First-principles data

1. oxygen vacancy (V_O) in amorphous indium tin zinc oxide with In:Sn:Zn = 1:1:1, Fermi energy at E$_C$, chemical potential set by ½O$_2$: HSE06 hybrid DFT (remark: a learned potential made the glass; not checked against measurements) σ(E$_f$) over sites, q = +2 0.81 eV
2. silicon-I, complex of the Na interstitial and a substitutional Pt dopant, charge 0, spin 1/2, about C1 symmetry, nucleus: Si with 4 Si at 2.35 to 2.36 Å, 5.93 Å from the atom with the most spin: DD-PBE0 on HSE06 geometries (remark: the ground state is unsure; the isotropic part lacks core polarization) Fermi-contact hyperfine coupling a for silicon-29 -21.2 MHz, A$_{dip}$(²⁹Si) (A∥ = A$_{iso}$ + 2A_dip) -3.70 MHz
3. fluorinated monoclinic ZrO2(-111), with 18.0 F per nm², reaction Zr* + 4 F* + THF(g) → Zr vacancy + ZrF4(THF)(g) at a top Zr atom (originally bonded to 6 F; already out on the surface, 6.4 Å from its lattice site), in a rebuilt form of the surface, 1.33 nm² cell: ωB97M-V//r²SCAN+rVV10 (remark: not checked against measurements; the surface has many rebuilt forms, and lower ones may exist; the surface is metastable, as it has a lower form) overall reaction energy per atom removed 1.50 eV
4. reaction Ru(Me-amd)2(CO)2* → Ru(Me-amd)(CO)2* + Me-amd* on Al-terminated RuAl(100) precovered with 1.9 CH3CH(CH2)CH3 per nm², 1.61 nm² cell, Me-amd: N,N'-dimethylacetamidinate: r²SCAN+rVV10//rev-vdW-DF2 (remark: the same calculation in rev-vdW-DF2 missed its lab check on clean surfaces' barriers; the barrier may be far too high, as the path may not begin at the reactant's lowest pose; DFT didn't follow the whole path) forward activation barrier from the adsorbed reactant 0.90 eV, transition-state energy relative to the gas-phase reactant -1.71 eV
5. Nb$_4$N$_3$ in I4/mmm, V_Nb–Cl complex, lowest in energy of the symmetry-distinct Nb sites: PBEsol on rescaled r²SCAN geometries (remark: not checked against measurements) base-10 logarithm of the number of vacancies per host atom needed to bind half of the chlorine atoms at 100 °C -37.1, base-10 logarithm of the number of vacancies per host atom needed to bind half of the chlorine atoms at 400 °C -21.0, base-10 logarithm of the number of vacancies per host atom needed to bind half of the chlorine atoms at 800 °C -13.6
6. the reaction SiCl4* → SiCl3* + Cl* on Si-terminated PtSi(011) (axes b < a < c) precovered with 5.1 Cl per nm², 1.58 nm² cell: harmonic transition-state theory on RPBE//rev-vdW-DF2 (remark: the surface itself rearranges; the layer rearranges into a higher form than its reference, and a lower one may exist; the barrier may be too high, as the path starts above the reactants' lowest state) log10 k$_b$ (s⁻¹ per site, unit coverages) at 300 °C 6.7
7. dititanium nitride in P4$_2$/mnm, anti-rutile-type structure, in shear on (010) along [001], other stresses relaxed: RPBE shear stress based on instantaneous area at a shear strain γ of 1.4% 1.91 GPa, shear stress based on instantaneous area at a shear strain γ of 3.5% 4.74 GPa, shear stress based on instantaneous area at a shear strain γ of 7% 9.33 GPa, shear stress based on instantaneous area at a shear strain γ of 10.5% 13.6 GPa, shear stress based on instantaneous area at a shear strain γ of 14% 17.2 GPa, shear stress based on instantaneous area at a shear strain γ of 17.5% 19.4 GPa
8. silicon at the coincidence-lattice interface of iridium (111) with the (0001) face of β-phase Si$_3$N$_4$, one solute per 1.60 nm² of interface, lattice-matched at 25:3 surface cells with a 30° twist, mismatch strain of 3.2% and 3.2% taken up by Si$_3$N$_4$: DFT (PBEsol) (remark: the same calculation in r2SCAN missed its lab check; an idealized interface, with no sites tried inside the Si3N4; the fracture surfaces are metastable) Rice-Wang change in cleavage work per impurity atom (negative when embrittling), impurity left on the Ir side of the cleaved interface 0.54 eV
9. amorphous In-Ga-Zn oxide (In:Ga:Zn = 1:1:4), O atom (of those within 4 Å) whose 1s level changes most at interstitial H (charge -1): HSE06 ΔSCF on r²SCAN geometries (remark: not checked against measurements; a learned potential made the glass; without the cell's charged background, about 0.2 eV higher per unit of positive charge; some sites include a lasting rearrangement of the glass; most sites probably have a lower form) ΔBE(O 1s) vs. the defect-free film's O mean, avg. of the 5 sites bonded to 1 In + 3 Zn -0.52 eV
10. clean Mo(110), band of the in-plane vibration of H bonded to three Mo (mixed with the up-and-down vibration of H bonded to three Mo; 2 modes per cell) at the reacting site before the step SiH3* → SiH2* + H* (earlier: SiH4 dissociates at its bond to H), cell covering 1.1 square nanometres: r²SCAN+rVV10 (remark: such values missed their lab check in r2SCAN+rVV10) ω$_{harm}$ (lowest mode of the band) 760 1/cm, ω$_{harm}$ (highest mode of the band) 778 1/cm
11. O diffusion along the coincidence interface of W(001) with TiN(001), 8:9 coincidence cell, rotation angle 45°, TiN strained by -0.2% and -0.2%: RPBE (remark: the same calculation in r2SCAN missed its lab check; an idealized interface) energy difference between substitutional O and the most stable state of O there 0.41 eV, energy of interstitial O above the most favourable O configuration there 0.00 eV
12. the gas-phase dissociative electron attachment e⁻ + Pt(NH2)(acac) → Pt(NH2) + acac⁻, acac: acetylacetonato: ωB97M-V//ωB97X-D3(BJ) (remark: not checked against measurements) thermodynamic energy threshold E$_{thr}$ at 0 K 0.79 eV
13. perovskite BaZrO3 with 1 Al for Zr and 1 interstitial H in 8 formula units, lowest arrangement found, stress-free, space group P1, pseudocubic axes a ≤ b ≤ c: DFT (PBEsol) (remark: not checked against measurements; functionals disagree on whether it's polar; the cell is polar, so this may be a frozen ferroelectric's response; includes local shifts around the defects) ionic polarisation (point-charge model, formal valences) 2.0 μC/cm²
14. rearranged form of bare monoclinic HfO2(001), then modified (added HCl: 0.9 per nm²), recoil ejection of HfCl from the surface, Hf at z$_{top}$ − 1.97 Å (z$_{top}$ = highest atom), HfCl kicked as one unit along the outward normal with its shared ligands, bonded to the surface via 5 Hf-O and 1 Cl-Hf, A = 1.06 nm², T = 0 K, 18.75 eV recoil, single trajectory, fragment = kicked atoms + ligands that went with them − any that came off: r²SCAN molecular dynamics Δz(t = 13.3 fs) of the outgoing fragment 0.54 Å, Δz(t = 26.8 fs) of the outgoing fragment 1.05 Å, Δz(t = 40.3 fs) of the outgoing fragment 1.52 Å, Δz(t = 55.3 fs) of the outgoing fragment 2.01 Å, Δz(t = 71.8 fs) of the outgoing fragment 2.52 Å, Δz(t = 91.3 fs) of the outgoing fragment 3.04 Å
15. reaction 19/13 ZrAl3(s) + ZrCpCl3(g) → 11/13 Al4C3(s) + AlCl3(s) + 32/13 ZrC(s) + 5/2 H2(g): rev-vdW-DF2 (remark: this method missed its lab check, putting depositions too far uphill) ΔE$_{elec}$ of reaction -2.57 eV, reaction Gibbs energy at 200 °C with all gaseous species at partial pressures of 1 bar -3.41 eV, reaction Gibbs energy at 300 °C with all gaseous species at partial pressures of 1 bar -3.46 eV, reaction Gibbs energy at 400 °C with all gaseous species at partial pressures of 1 bar -3.52 eV
16. InAlP2 (P-4m2) with Te on 3.12% of the P sites (6.8×10²⁰ cm⁻³), ordered alloy, periodic array of neutral dopants, at the undoped r2SCAN lattice, no spin-orbit coupling: LAK on r²SCAN geometries (remark: the same calculation in HSE06 missed its lab check) calculated ΔE$_g$ (undoped host, same electron density, jellium background) 0.001 eV
17. HfCp(NH)Cl adsorbed on Hf/N-terminated HfN(100): rev-vdW-DF2 nearest surface N distance from adsorbate Hf 2.21 Å, shortest bond from adsorbate Hf to surface Hf 3.08 Å, nearest surface Hf distance from adsorbate Cl 2.62 Å, nearest surface Hf distance from adsorbate N 2.09 Å, longest Hf–C bond in the adsorbed species 2.53 Å, longest intra-adsorbate C-C bond length 1.44 Å
18. IGZO in P2/m, complex of an In vacancy and a Mg dopant on a Zn site, cation-ordered model, 6-fold O-coordinated In site, mean neighbour distance 2.19 Å, spin moment 1 μB at charge 0 and 2 μB at charge -1, higher-energy local minimum at charge 0: HISS (remark: the same atoms are lower as another defect; may be a broken-symmetry spin state; the pair isn't bound at some charges; such values missed their lab check) effective phonon energy ħΩ in charge state 0, along the 0/-1 configuration coordinate 21 meV, Franck–Condon relaxation energy in charge state -1 after a vertical transition from charge state 0 1.25 eV, Huang-Rhys parameter for charge state -1, from the relaxed geometry of charge state 0 41, effective phonon energy ħΩ in charge state -1, along the 0/-1 configuration coordinate 26 meV, spectral width of the emission at T = 0 K (e⁻ capture, initial q = 0) 0.50 eV
19. amorphous HfO$_2$ film on amorphous InGaZn$_4$O$_7$, Hf atom (bonded to 6 O at 2.01 to 2.24 Å; 2.5 Å from the defect's centre; 4.3 Å into the amorphous HfO2 from the interface) at an O vacancy (charge +2; 3.1 Å into the amorphous HfO2 from the interface) in a stack: HSE06 ΔSCF (remark: atoms' shifts narrowly missed their lab check; one small model of the interface; includes a wider rearrangement of the stack; the frozen core made Hf's shifts 21% too large in test molecules) Hf 4f chemical shift from the average binding energy in the bulk-like region of the amorphous HfO$_2$ in the absence of the defect 0.52 eV
20. isolated slab with 6 metal-atom layers built from bulk ferroelectric Pca21 ZrO$_2$ in the (100) orientation, polar axis along c, 1×2 supercell, clean surfaces, 2 Sc substituting for Zr in the outermost cation layer, 1 O vacancy, both per 51 Å² supercell: PBEsol on r²SCAN+rVV10 geometries (remark: the same calculation in r2SCAN+rVV10 missed its lab check; the doped film is only metastable; includes a rearrangement of a face with the dopants in the middle) scandium segregation energy relative to the mid-slab position, negative values favorable -0.545 eV per Sc
21. polar orthorhombic (Pca21) ZrO$_2$ with Ga on 6.25% of the cation sites and compensating vacancies on 1.56% of the O sites, epitaxially strained to the (001) plane of the polar phase at +1% biaxial strain, in its own lowest-energy orientation, single Zr$_{30}$Ga$_2$O$_{63}$ SQS: DFT (PBEsol) (remark: not checked against measurements) shortest lattice parameter of the pseudocubic cell 5.015 Å, intermediate pseudocubic lattice parameter 5.091 Å, longest pseudocubic lattice parameter 5.300 Å
22. amorphous In-Ga oxide (In:Ga = 3:1), O atom (of a hydroxyl; neighbours Ga at 1.94 Å (which has 4 O), In at 2.29 Å (5 O), In at 2.35 Å (6 O); H at 0.978 Å; 0.98 Å from the defect) at interstitial H (charge +1; as a hydroxyl; nearest metals Ga at 2.4 Å, In at 2.6 Å, In at 2.7 Å, In at 3.4 Å and In at 3.6 Å): r²SCAN with half a core hole (remark: such values missed their lab check; a learned potential made the glass) change in oxygen K-edge X-ray absorption onset energy from that of the same atom without the defect 2.43 eV, O K-edge NEXAFS centroid shift referenced to the same atom without the defect 1.26 eV
23. hydroxylated monoclinic ZrO$_2$(-111) (bridging OH density 4.5 nm⁻²), band of the bend of OH bonded to Hf and two Zr (the higher in wavenumber of 2 such; one mode per cell) at the reacting site after the step O-H* + O-HfCl3* → (O)2HfCl2* + HCl (earlier: HfCl4 binds at O-H and loses Cl as HCl), cell covering 1.3 square nanometres: rev-vdW-DF2 (remark: such values missed their lab check in r2SCAN+rVV10; the product may have lower forms) harmonic frequency 858 1/cm
24. bilayer of BiTeI (Te-Bi-I from the bottom) in AbC BcA stacking, site letters run upward through the stack, cations lowercase and anions uppercase: DFT-LDA (remark: not checked against measurements) E$_v$ vs. top-surface vacuum level -5.926 eV, CB edge position vs. top vacuum level -4.740 eV